Formula & Symmetry & Functional & Mean distance between the germanium site and the 6 closest atoms [Å] \\
\hline
Ba$_{2}$CaGeTe$_{4}$ & P2/m & r2SCAN & 3.148 \\
Pb$_{4}$Ge$_{2}$S$_{3}$Se$_{3}$ & C2/m & HSE06 & 2.867 \\
Ge4STe3 & C2/m & r2SCAN & 2.920 \\
K$_{2}$Na$_{2}$GeO$_{4}$ & C2/m & HSE06 & 2.025 \\